Calculated properties

r²SCAN+rVV10 gives CaIn2Se4 (Cccm, orthorhombic) a bulk/shear modulus ratio of 2.00, a P-wave velocity V_P of 3.50 km s⁻¹, a transverse elastic wave velocity v_t of 1.91 km s⁻¹, an average sound speed v_avg of 2.14 km s⁻¹, a Debye temperature T_D of 211 K and a κ_ph,min of 0.45 W/(m·K).
r2SCAN meta-GGA gives Mg3Cu8Ge (R3m, rhombohedral) (remark: metallic, and in good metals electrons carry most of the heat) a bulk/shear modulus ratio of 2.77, a P-wave velocity V_P of 4.98 km s⁻¹, a transverse elastic wave velocity v_t of 2.46 km s⁻¹, an average sound speed v_avg of 2.76 km s⁻¹, a Debye temperature T_D of 343 K and a κ_ph,min of 0.96 W/(m·K).
r²SCAN+U gives nickel metasilicate (NiSiO3) (C2/c, monoclinic) a bulk/shear modulus ratio of 2.07, a P-wave velocity V_P of 7.03 km s⁻¹, a transverse elastic wave velocity v_t of 3.81 km s⁻¹, an average sound speed v_avg of 4.26 km s⁻¹, a Debye temperature T_D of 574 K and a κ_ph,min of 1.7 W/(m·K).
r2SCAN meta-GGA gives Sr3Ga8 (Immm, orthorhombic) (remark: metallic, and in good metals electrons carry most of the heat) a bulk/shear modulus ratio of 1.40, a P-wave velocity V_P of 4.34 km s⁻¹, a transverse elastic wave velocity v_t of 2.63 km s⁻¹, an average sound speed v_avg of 2.91 km s⁻¹, a Debye temperature T_D of 303 K and a κ_ph,min of 0.65 W/(m·K).
r2SCAN meta-GGA gives Sr2CaMg (P4mm, tetragonal) (remark: metallic, and in good metals electrons carry most of the heat) a bulk/shear modulus ratio of 1.77, a P-wave velocity V_P of 3.59 km s⁻¹, a transverse elastic wave velocity v_t of 2.04 km s⁻¹, an average sound speed v_avg of 2.26 km s⁻¹, a Debye temperature T_D of 191 K and a κ_ph,min of 0.34 W/(m·K).
r²SCAN+rVV10 gives RbFeSe2 (C2/c, monoclinic) a bulk/shear modulus ratio of 2.19, a P-wave velocity V_P of 2.77 km s⁻¹, a transverse elastic wave velocity v_t of 1.48 km s⁻¹, an average sound speed v_avg of 1.65 km s⁻¹, a Debye temperature T_D of 160 K and a κ_ph,min of 0.34 W/(m·K).
r2SCAN meta-GGA predicts that ScCuZn2 (Cmcm, orthorhombic) (remark: metallic, and in good metals electrons carry most of the heat) has a bulk/shear modulus ratio of 2.65, a P-wave velocity V_P of 4.87 km s⁻¹, a transverse elastic wave velocity v_t of 2.44 km s⁻¹, an average sound speed v_avg of 2.74 km s⁻¹, a Debye temperature T_D of 327 K and a κ_ph,min of 0.87 W/(m·K).
r²SCAN+U gives Pb3Fe2(PO4)4 (P21/c, monoclinic) a bulk/shear modulus ratio of 2.05, a P-wave velocity V_P of 5.02 km s⁻¹, a transverse elastic wave velocity v_t of 2.73 km s⁻¹, an average sound speed v_avg of 3.05 km s⁻¹, a Debye temperature T_D of 379 K and a κ_ph,min of 1.0 W/(m·K).